Compound, Symmetry, Case, Functional, Remark, Result
CmCdO2, P4/mmm, -, WC, -, magnetic moment 1.70 μB/atom
Au3 Mn1 Ti4, P4/mmm, -, r2SCAN, -, formation energy -0.39 eV/atom
Pb3 S1 Se3 Sn1, Amm2, "neutral point defect V_Sn, 32-atom cell, chemical potentials of the pure elements", AM05, doubtful: it includes the strain energy of another functional's geometry, formation energy 1.68 eV
NaO, Cmce, "neutral F interstitial, 32-atom cell, O-rich", SevenNet-l3i5 (machine-learned potential), -, formation energy -3.10 eV
Ga8 Ni6 Zn1, R3̄, -, r2SCAN, -, formation energy -0.40 eV/atom
Au1 Mg1 Zn2(100) surface, I4/mmm, film thickness 10.1 Å, HISS+SOC, doubtful: it includes the strain energy of another functional's geometry, surface energy 1.11 J/m2
Co2 Ge2 Y1, P4/nmm, -, LDA, doubtful: it includes the strain energy of another functional's geometry, formation energy -0.68 eV/atom
Al1 As2 In6 Sb5, Cm, "neutral point defect V_In (site 4 of 6), 42-atom cell, chemical potentials of the pure elements", r2SCAN, -, formation energy 2.67 eV